First-principles data

According to HSE06 (partly with r2SCAN force constants) + T-matrix and Boltzmann transport, a N-on-O substitution in B1 magnesium oxide (charge state -1, free-carrier scattering neglected) (remark: the same calculation in r2SCAN missed its lab check on dopants that give free carriers; the defect's scattering is probably a little low) has a defect concentration for a 10% reduction in lattice thermal conductivity at 300 K of 2.2e+20 cm⁻³.
At the HSE06 (partly with r2SCAN force constants) + T-matrix and Boltzmann transport level, Zn at an interstitial site in alpha-gallium nitride (q = +2, w/o free-carrier scattering, directional avg.) (remark: the same calculation in r2SCAN missed its lab check on dopants that give free carriers; the defect's scattering is probably a little low) shows a defect concentration for a 10% reduction in lattice thermal conductivity at 300 K of 4.2e+18 cm⁻³ and a defect concentration for a 50% reduction in lattice thermal conductivity at 300 K of 6.3e+19 cm⁻³.
At the r2SCAN + T-matrix and Boltzmann transport level, a Ta-on-Al substitution in w-aluminum nitride (q = +2, w/o free-carrier scattering, directional avg.) (remark: this method missed its lab check on dopants that give free carriers; the defect's scattering is probably a little low) shows a defect concentration for a 10% reduction in lattice thermal conductivity at 300 K of 1.5e+18 cm⁻³ and a defect concentration for a 50% reduction in lattice thermal conductivity at 300 K of 3.1e+19 cm⁻³.
At the r2SCAN + T-matrix and Boltzmann transport level, an I-on-C substitution in 3C-silicon carbide [No. 216] (charge state +3, free-carrier scattering neglected) (remark: this method missed its lab check on dopants that give free carriers; the defect's scattering is probably a little low; may not be converged in the phonon mesh) shows a defect concentration for a 10% reduction in lattice thermal conductivity at 300 K of 1.5e+18 cm⁻³ and a defect concentration for a 50% reduction in lattice thermal conductivity at 300 K of 3.8e+19 cm⁻³.
At the HSE06 (partly with r2SCAN force constants) + T-matrix and Boltzmann transport level, a Ga-on-B substitution in c-boron phosphide (neutral charge state) (remark: the same calculation in r2SCAN missed its lab check) shows a defect concentration for a 10% reduction in lattice thermal conductivity at 300 K of 1.4e+18 cm⁻³ and a defect concentration for a 50% reduction in lattice thermal conductivity at 300 K of 3.4e+19 cm⁻³.
According to HSE06 (partly with r2SCAN force constants) + T-matrix and Boltzmann transport, H at an interstitial site in bixbyite indium oxide (charge state +1, free-carrier scattering neglected) (remark: the same calculation in r2SCAN missed its lab check on dopants that give free carriers; the defect's scattering is probably a little low) has a defect concentration for a 10% reduction in lattice thermal conductivity at 300 K of 2.7e+20 cm⁻³.
According to PBEsol (partly with r2SCAN force constants) + T-matrix and Boltzmann transport, As at an interstitial site in diamond-cubic germanium (charge state -1, free-carrier scattering neglected) (remark: the same calculation in r2SCAN missed its lab check on dopants that give free carriers; from a small supercell, whose images affect the defect strongly; the host's gap nearly or wholly closes in this functional) has a defect concentration for a 10% reduction in lattice thermal conductivity at 300 K of 4.7e+18 cm⁻³ and a defect concentration for a 50% reduction in lattice thermal conductivity at 300 K of 8.8e+19 cm⁻³.
According to r2SCAN + T-matrix and Boltzmann transport, Mo at an interstitial site in diamond cubic silicon [No. 227] (neutral charge state) (remark: this method missed its lab check) has a defect concentration for a 10% reduction in lattice thermal conductivity at 300 K of 4.5e+18 cm⁻³ and a defect concentration for a 50% reduction in lattice thermal conductivity at 300 K of 6.3e+19 cm⁻³.
At the PBEsol (partly with r2SCAN force constants) + T-matrix and Boltzmann transport level, Ni at an interstitial site in monoclinic hafnium oxide [No. 14] (q = +2, w/o free-carrier scattering, directional avg.) (remark: the same calculation in r2SCAN missed its lab check on dopants that give free carriers; the defect's scattering is probably a little low; the host's anharmonic force constants fit less well than usual) shows a defect concentration for a 10% reduction in lattice thermal conductivity at 300 K of 6.7e+19 cm⁻³.
At the r2SCAN + T-matrix and Boltzmann transport level, a P-on-O substitution in sapphire (alumina) (orientationally averaged, +5 charge state, P displaced on relaxation into an interstitial–vacancy-like pair, without phonon–carrier scattering) (remark: this method missed its lab check on dopants that give free carriers; the defect's scattering is probably a little low) shows a defect concentration for a 10% reduction in lattice thermal conductivity at 300 K of 1.2e+19 cm⁻³ and a defect concentration for a 50% reduction in lattice thermal conductivity at 300 K of 1.8e+20 cm⁻³.
According to PBEsol (partly with r2SCAN force constants) + T-matrix and Boltzmann transport, an O-on-P substitution in zinc blende indium phosphide [No. 216] (charge state -1, free-carrier scattering neglected) (remark: the same calculation in r2SCAN missed its lab check on dopants that give free carriers; the defect's scattering is probably a little low; from a small supercell, whose images affect the defect strongly) has a defect concentration for a 10% reduction in lattice thermal conductivity at 300 K of 5.7e+18 cm⁻³ and a defect concentration for a 50% reduction in lattice thermal conductivity at 300 K of 9.9e+19 cm⁻³.
According to HSE06 (partly with r2SCAN force constants) + T-matrix and Boltzmann transport, a Zr-on-Zn substitution in wurtzite zinc oxide [No. 186] (q = +2, w/o free-carrier scattering, directional avg.) (remark: the same calculation in r2SCAN missed its lab check on dopants that give free carriers; the defect's scattering is probably a little low; the change in the bonds probably reaches beyond the atoms calculated) has a defect concentration for a 10% reduction in lattice thermal conductivity at 300 K of 9.7e+18 cm⁻³ and a defect concentration for a 50% reduction in lattice thermal conductivity at 300 K of 2.1e+20 cm⁻³.
According to r2SCAN + T-matrix and Boltzmann transport, a Se-on-As substitution in zinc blende gallium arsenide (charge state +1, free-carrier scattering neglected) (remark: this method missed its lab check on dopants that give free carriers; the defect's scattering is probably a little low) has a defect concentration for a 10% reduction in lattice thermal conductivity at 300 K of 9.9e+19 cm⁻³.
At the PBEsol (partly with r2SCAN force constants) + T-matrix and Boltzmann transport level, a C-on-O substitution in beta-gallium oxide (threefold-coordinated O site with two tetrahedral Ga neighbors, neutral charge state, C relaxed off-center, directionally averaged) (remark: the same calculation in r2SCAN missed its lab check) shows a defect concentration for a 10% reduction in lattice thermal conductivity at 300 K of 8.5e+19 cm⁻³.
At the PBEsol (partly with r2SCAN force constants) + T-matrix and Boltzmann transport level, a Ga-on-Al substitution in zinc blende aluminum phosphide [No. 216] (neutral charge state) (remark: the same calculation in r2SCAN missed its lab check) shows a defect concentration for a 10% reduction in lattice thermal conductivity at 300 K of 1.3e+19 cm⁻³ and a defect concentration for a 50% reduction in lattice thermal conductivity at 300 K of 2.3e+20 cm⁻³.
At the HSE06 (partly with r2SCAN force constants) + T-matrix and Boltzmann transport level, an In-on-Si substitution in beta-silicon nitride (q = -1, w/o free-carrier scattering, directional avg.) (remark: the same calculation in r2SCAN missed its lab check on dopants that give free carriers; the defect's scattering is probably a little low; may not be converged in the phonon mesh; this method makes the pure crystal's conductivity far too high; a defect's relative effect may be much too large) shows a defect concentration for a 10% reduction in lattice thermal conductivity at 300 K of 1.8e+18 cm⁻³ and a defect concentration for a 50% reduction in lattice thermal conductivity at 300 K of 3.1e+19 cm⁻³.
At the PBEsol (partly with r2SCAN force constants) + T-matrix and Boltzmann transport level, a La-on-In substitution in indium gallium zinc oxide [No. 160] (ordered structure, neutral defect, directionally averaged) (remark: the same calculation in r2SCAN missed its lab check; the real, disordered material conducts heat much less well) shows a defect concentration for a 10% reduction in lattice thermal conductivity at 300 K of 7.6e+19 cm⁻³.
At the PBEsol (partly with r2SCAN force constants) + T-matrix and Boltzmann transport level, a Co substitutional in diamond (carbon) (charge state +1, free-carrier scattering neglected) (remark: the same calculation in r2SCAN missed its lab check on dopants that give free carriers; from a small supercell, whose images affect the defect strongly) shows a defect concentration for a 10% reduction in lattice thermal conductivity at 300 K of 1.7e+18 cm⁻³ and a defect concentration for a 50% reduction in lattice thermal conductivity at 300 K of 2.7e+19 cm⁻³.
According to PBEsol (partly with r2SCAN force constants) + T-matrix and Boltzmann transport, a C-on-B substitution in cubic boron nitride (electrically neutral, paramagnetic with 1 unpaired e⁻) (remark: the same calculation in r2SCAN missed its lab check; leaves out scattering by the defect's spin or reorientation) has a defect concentration for a 10% reduction in lattice thermal conductivity at 300 K of 2.4e+19 cm⁻³ and a defect concentration for a 50% reduction in lattice thermal conductivity at 300 K of 3.6e+20 cm⁻³.
At the r2SCAN + T-matrix and Boltzmann transport level, a F-on-As substitution in zinc blende aluminum arsenide (charge state +2, off-center F, free-carrier scattering neglected) (remark: this method missed its lab check on dopants that give free carriers; the defect's scattering is probably a little low) shows a defect concentration for a 10% reduction in lattice thermal conductivity at 300 K of 1.8e+18 cm⁻³ and a defect concentration for a 50% reduction in lattice thermal conductivity at 300 K of 2.3e+19 cm⁻³.